Simulation summary

Formula & Space group & Method & Remark & Mixing enthalpy with respect to P63/mmc HfS and P63/mmc FeS [meV atom⁻¹] \\
\hline
trigonal Hf$_5$FeS$_6$ & P$\bar{3}$1m, No. 162 & optPBE-vdW & not the ground state; doubtful: the cell and its end members may not have kept one structure & 19.99 \\